## CaTiPt6 in P4/mmm, tetragonal
PET-OMat-S (machine-learned potential) results
compression modulus: 170 GPa

## ZnBi2 in P-3m1, trigonal
optB88-vdW results
volume per atom: 28.6 A^3/atom

## Ga4GeSb2Te in Cm, monoclinic
SevenNet-0+D3(BJ) (machine-learned potential) results
compression modulus: 40 GPa

## CuAgCdSiSe2Te2 in Aem2, orthorhombic
HLE17 results
remark: doubtful
reciprocal of the direction-averaged inverse hole effective mass: 0.634 m₀